According to GGA-PBE, YScAlN3 [P3m1] (+1% biaxial strain in the (0001) plane) has a volume of 12 Å³/atom.
At the GGA-PBEsol level, ordered SnHf₀.₅Ti₀.₅O₃ [Amm2] shows a volume of 13 Å³/atom.